Computed values

Formula	Space group	System	Functional	Remark	Result
antiperovskite Ti₃InN	-	uniaxially strained by +4.5% along [001]	AM05	-	uniaxial stress σ (positive in tension) 3.333 GPa
indium gallium zinc oxide (InGaZnO₄)	R3m	-	SOGGA11	-	cell volume per atom 12.1 Å³/atom
BaMgCu₂	R3̄m	-	r2SCAN+rVV10+SOC	-	theoretical VBM–CBM gap 0.00 eV
TiGaSi	Cmcm	uniaxially strained by +0.8% along [010]	DFT (r2SCAN)	-	lattice constant a 3.637 angstrom; cell parameter along the b axis 13.70 angstrom; length of lattice vector c 3.616 angstrom; ρ 5.370 g/cm3; average distance from each atom to its closest neighbor 2.543 angstrom; d_min(Si–first shell) 2.465 angstrom
Ca₄Sn₂Se₅S	C2	-	DFT (PBEsol)	doubtful	effective mass of electrons 0.15 m0
Sc₅In₃N₈	Pmmm	-	OFR2	-	ΔH_f -1.31 eV per atom
Bi₂Se₅	C2/m	-	GFN1-xTB (tight binding)	-	cell volume per atom 24.8 Å³/atom
Cr2AlB	P63/mmc	-0.8% uniaxial strain along [11-20]	hybrid DFT (HSE06)	-	theoretical VBM–CBM gap 0.00 eV
Hf₃TaN	Pm3̄m	-	DFT (LDA)	-	cell volume per atom 16.7 Å³/atom
AgMnInSe₃	P1	-	DFT (PBEsol)	-	bulk modulus 53 GPa
Na₂TaBiO₆	R3	-	DFT (LDA)	doubtful: it includes the strain energy of another functional's geometry	ΔH_f -2.19 eV per atom
Hf₂PdN	R3m	-	hybrid DFT (HSE06)	-	cell volume per atom 15.2 Å³/atom